Calculated properties

We ran scalar-relativistic MP2 on a single gas-phase pair of neutral S and Ca atoms (lowest electronic state found, spin-unrestricted) (remark: unlike r2SCAN's) and found that its net unpaired electron count at an internuclear distance of 0.7 Å is 2, its net unpaired electron count at an internuclear distance of 0.8 Å is 0.00 and its net unpaired electron count at an internuclear distance of 1.1 Å is 0.00. We ran scalar-relativistic r2SCAN on a single gas-phase pair of neutral Mg and Ge atoms (lowest electronic state found, spin-unrestricted) and found that its net unpaired electron count at an internuclear distance of 0.2 Å is 2, its net unpaired electron count at an internuclear distance of 0.25 Å is 0.00, its net unpaired electron count at an internuclear distance of 0.3 Å is 0.00, its net unpaired electron count at an internuclear distance of 0.35 Å is 0.00, its net unpaired electron count at an internuclear distance of 0.4 Å is 0.00 and its net unpaired electron count at an internuclear distance of 0.45 Å is 0.00. When a single gas-phase pair of neutral H and Hf atoms (lowest electronic state found, spin-unrestricted) is calculated with scalar-relativistic r2SCAN, the net unpaired electron count at an internuclear distance of 0.2 Å is 3, the net unpaired electron count at an internuclear distance of 0.5 Å is 3, the net unpaired electron count at an internuclear distance of 0.6 Å is 1, the net unpaired electron count at an internuclear distance of 0.7 Å is 1 and the net unpaired electron count at an internuclear distance of 0.8 Å is 1. When a single gas-phase pair of neutral F and Ta atoms (lowest electronic state found, spin-unrestricted) is calculated with scalar-relativistic LDA (remark: unlike r2SCAN's), the net unpaired electron count at an internuclear distance of 0.9 Å is 2, the net unpaired electron count at an internuclear distance of 1 Å is 2, the net unpaired electron count at an internuclear distance of 1.1 Å is 2, the net unpaired electron count at an internuclear distance of 1.2 Å is 2, the net unpaired electron count at an internuclear distance of 1.3 Å is 2 and the net unpaired electron count at an internuclear distance of 1.4 Å is 2. When an isolated pair of neutral H and Sc atoms (lowest electronic state found, spin-unrestricted) is calculated with scalar-relativistic LDA (remark: unlike r2SCAN's), the net unpaired electron count at an internuclear distance of 0.3 Å is 0.00, the net unpaired electron count at an internuclear distance of 0.35 Å is 0.00 and the net unpaired electron count at an internuclear distance of 1.4 Å is 0.00. We ran scalar-relativistic r2SCAN on a single gas-phase pair of neutral Si and Te atoms (lowest electronic state found, spin-unrestricted) and found that its net unpaired electron count at an internuclear distance of 0.7 Å is 0.00, its net unpaired electron count at an internuclear distance of 0.8 Å is 0.00, its net unpaired electron count at an internuclear distance of 0.9 Å is 0.00, its net unpaired electron count at an internuclear distance of 1 Å is 0.00, its net unpaired electron count at an internuclear distance of 1.1 Å is 0.00 and its net unpaired electron count at an internuclear distance of 1.2 Å is 0.00. We ran scalar-relativistic ωB97M-V on an isolated pair of neutral K and Cd atoms (lowest electronic state found, spin-unrestricted) (remark: unlike r2SCAN's) and found that its net unpaired electron count at an internuclear distance of 0.45 Å is 3. We ran scalar-relativistic r2SCAN on an isolated pair of neutral Pt and Hg atoms (lowest electronic state found, spin-unrestricted) and found that its net unpaired electron count at an internuclear distance of 0.5 Å is 0.00, its net unpaired electron count at an internuclear distance of 0.6 Å is 0.00, its net unpaired electron count at an internuclear distance of 0.7 Å is 0.00, its net unpaired electron count at an internuclear distance of 0.8 Å is 0.00, its net unpaired electron count at an internuclear distance of 0.9 Å is 0.00 and its net unpaired electron count at an internuclear distance of 1 Å is 0.00. When an isolated pair of neutral Mn and Cs atoms (lowest electronic state found, spin-unrestricted) is calculated with scalar-relativistic MP2 (remark: less sure, as one determinant describes the pair poorly; unlike r2SCAN's), the net unpaired electron count at an internuclear distance of 2.2 Å is 2. We ran scalar-relativistic r2SCAN on a single gas-phase pair of neutral Ar and Cr atoms (lowest electronic state found, spin-unrestricted) and found that its net unpaired electron count at an internuclear distance of 0.2 Å is 0.00, its net unpaired electron count at an internuclear distance of 0.25 Å is 2, its net unpaired electron count at an internuclear distance of 0.3 Å is 2, its net unpaired electron count at an internuclear distance of 0.35 Å is 2, its net unpaired electron count at an internuclear distance of 0.4 Å is 0.00 and its net unpaired electron count at an internuclear distance of 0.45 Å is 0.00. We ran scalar-relativistic r2SCAN on an isolated neutral Cu atom (lowest spin-unrestricted state found) and found that its net number of unpaired spins is 1 and its highest occupied orbital energy is -4.91 eV. We ran scalar-relativistic r2SCAN on a single gas-phase pair of neutral H and Ag atoms (lowest electronic state found, spin-unrestricted) and found that its net unpaired electron count at an internuclear distance of 1.2 Å is 0.00 and its net unpaired electron count at an internuclear distance of 1.3 Å is 0.00. We ran scalar-relativistic ωB97M-V on a single gas-phase pair of neutral C and La atoms (lowest electronic state found, spin-unrestricted) (remark: unlike r2SCAN's) and found that its net unpaired electron count at an internuclear distance of 0.25 Å is 1. When a single gas-phase pair of neutral Y and Hf atoms (lowest electronic state found, spin-unrestricted) is calculated with scalar-relativistic LDA (remark: unlike r2SCAN's), the net unpaired electron count at an internuclear distance of 1.6 Å is 1 and the net unpaired electron count at an internuclear distance of 2.4 Å is 1. When an isolated pair of neutral Pd and Au atoms (lowest electronic state found, spin-unrestricted) is calculated with scalar-relativistic r2SCAN, the net unpaired electron count at an internuclear distance of 1.1 Å is 5, the net unpaired electron count at an internuclear distance of 1.2 Å is 5, the net unpaired electron count at an internuclear distance of 1.4 Å is 1, the net unpaired electron count at an internuclear distance of 1.5 Å is 1, the net unpaired electron count at an internuclear distance of 1.6 Å is 1 and the net unpaired electron count at an internuclear distance of 1.8 Å is 1. We ran scalar-relativistic ωB97M-V on a single gas-phase pair of neutral Sc and In atoms (lowest electronic state found, spin-unrestricted) (remark: unlike r2SCAN's) and found that its net unpaired electron count at an internuclear distance of 0.35 Å is 0.00, its net unpaired electron count at an internuclear distance of 1.3 Å is 2, its net unpaired electron count at an internuclear distance of 1.4 Å is 2, its net unpaired electron count at an internuclear distance of 1.5 Å is 0.00, its net unpaired electron count at an internuclear distance of 1.6 Å is 0.00 and its net unpaired electron count at an internuclear distance of 2.2 Å is 2. When a single gas-phase pair of neutral S and V atoms (lowest electronic state found, spin-unrestricted) is calculated with scalar-relativistic Hartree-Fock (remark: unlike r2SCAN's), the net unpaired electron count at an internuclear distance of 0.8 Å is 5, the net unpaired electron count at an internuclear distance of 1.2 Å is 5, the net unpaired electron count at an internuclear distance of 1.3 Å is 1 and the net unpaired electron count at an internuclear distance of 1.4 Å is 1. We ran scalar-relativistic MP2 on a single gas-phase pair of neutral N and Si atoms (lowest electronic state found, spin-unrestricted) (remark: unlike r2SCAN's) and found that its net unpaired electron count at an internuclear distance of 0.1 Å is 1. When a single gas-phase pair of neutral O and In atoms (lowest electronic state found, spin-unrestricted) is calculated with scalar-relativistic r2SCAN, the net unpaired electron count at an internuclear distance of 1.1 Å is 1, the net unpaired electron count at an internuclear distance of 1.2 Å is 1, the net unpaired electron count at an internuclear distance of 1.3 Å is 1, the net unpaired electron count at an internuclear distance of 1.4 Å is 1, the net unpaired electron count at an internuclear distance of 1.5 Å is 1 and the net unpaired electron count at an internuclear distance of 1.6 Å is 1. When a single gas-phase pair of neutral Sr and Pd atoms (lowest electronic state found, spin-unrestricted) is calculated with scalar-relativistic PBE0 (remark: unlike r2SCAN's), the net unpaired electron count at an internuclear distance of 0.45 Å is 2. When a single gas-phase pair of neutral Al and Tl atoms (lowest electronic state found, spin-unrestricted) is calculated with scalar-relativistic r2SCAN, the net unpaired electron count at an internuclear distance of 0.6 Å is 0.00, the net unpaired electron count at an internuclear distance of 0.7 Å is 0.00, the net unpaired electron count at an internuclear distance of 0.9 Å is 2, the net unpaired electron count at an internuclear distance of 1 Å is 2, the net unpaired electron count at an internuclear distance of 1.1 Å is 2 and the net unpaired electron count at an internuclear distance of 1.2 Å is 2. We ran scalar-relativistic PBE0 on a single gas-phase pair of neutral Ni and Ba atoms (lowest electronic state found, spin-unrestricted) (remark: unlike r2SCAN's) and found that its net unpaired electron count at an internuclear distance of 0.6 Å is 2. When a neutral Rb atom interacting with a second neutral Rb atom in vacuum (lowest electronic state found, spin-unrestricted) is calculated with scalar-relativistic r2SCAN, the net unpaired electron count at an internuclear distance of 0.7 Å is 0.00, the net unpaired electron count at an internuclear distance of 0.8 Å is 0.00, the net unpaired electron count at an internuclear distance of 0.9 Å is 0.00, the net unpaired electron count at an internuclear distance of 1 Å is 2, the net unpaired electron count at an internuclear distance of 1.1 Å is 2 and the net unpaired electron count at an internuclear distance of 1.2 Å is 4. When an isolated pair of neutral Mn and Rh atoms (lowest electronic state found, spin-unrestricted) is calculated with scalar-relativistic Hartree-Fock (remark: unlike r2SCAN's), the net unpaired electron count at an internuclear distance of 0.6 Å is 4, the net unpaired electron count at an internuclear distance of 1 Å is 4, the net unpaired electron count at an internuclear distance of 1.4 Å is 4 and the net unpaired electron count at an internuclear distance of 2 Å is 6. We ran scalar-relativistic PBE0 on a single gas-phase pair of neutral Al and Se atoms (lowest electronic state found, spin-unrestricted) (remark: unlike r2SCAN's) and found that its net unpaired electron count at an internuclear distance of 0.35 Å is 1. When a single gas-phase pair of neutral Cd and Ba atoms (lowest electronic state found, spin-unrestricted) is calculated with scalar-relativistic CCSD(T) (remark: less sure, as one determinant describes the pair poorly; unlike r2SCAN's), the net unpaired electron count at an internuclear distance of 3.25 Å is 0.00. When a single gas-phase pair of neutral Na and Y atoms (lowest electronic state found, spin-unrestricted) is calculated with scalar-relativistic CCSD(T) (remark: unlike r2SCAN's), the net unpaired electron count at an internuclear distance of 1 Å is 2, the net unpaired electron count at an internuclear distance of 1.1 Å is 2, the net unpaired electron count at an internuclear distance of 1.2 Å is 2, the net unpaired electron count at an internuclear distance of 1.3 Å is 2 and the net unpaired electron count at an internuclear distance of 3 Å is 2. When a single gas-phase pair of neutral Cu and As atoms (lowest electronic state found, spin-unrestricted) is calculated with scalar-relativistic r2SCAN, the net unpaired electron count at an internuclear distance of 2 Å is 2. When a single gas-phase pair of neutral P and Ar atoms (lowest electronic state found, spin-unrestricted) is calculated with scalar-relativistic LDA (remark: unlike r2SCAN's), the net unpaired electron count at an internuclear distance of 0.15 Å is 1 and the net unpaired electron count at an internuclear distance of 0.9 Å is 1. We ran scalar-relativistic r2SCAN on an isolated pair of neutral Li and Ca atoms (lowest electronic state found, spin-unrestricted) and found that its net unpaired electron count at an internuclear distance of 0.7 Å is 3, its net unpaired electron count at an internuclear distance of 0.8 Å is 1, its net unpaired electron count at an internuclear distance of 0.9 Å is 1, its net unpaired electron count at an internuclear distance of 1 Å is 1, its net unpaired electron count at an internuclear distance of 1.1 Å is 3 and its net unpaired electron count at an internuclear distance of 1.2 Å is 3. We ran scalar-relativistic r2SCAN on a single gas-phase pair of neutral Tc and Rh atoms (lowest electronic state found, spin-unrestricted) and found that its net unpaired electron count at an internuclear distance of 0.3 Å is 0.00, its net unpaired electron count at an internuclear distance of 0.35 Å is 4, its net unpaired electron count at an internuclear distance of 0.4 Å is 0.00, its net unpaired electron count at an internuclear distance of 0.5 Å is 4, its net unpaired electron count at an internuclear distance of 0.6 Å is 6 and its net unpaired electron count at an internuclear distance of 0.8 Å is 4. When a single gas-phase pair of neutral Zn and Pb atoms (lowest electronic state found, spin-unrestricted) is calculated with scalar-relativistic r2SCAN, the net unpaired electron count at an internuclear distance of 1.6 Å is 2, the net unpaired electron count at an internuclear distance of 1.8 Å is 2, the net unpaired electron count at an internuclear distance of 2 Å is 2, the net unpaired electron count at an internuclear distance of 2.2 Å is 2 and the net unpaired electron count at an internuclear distance of 2.4 Å is 2.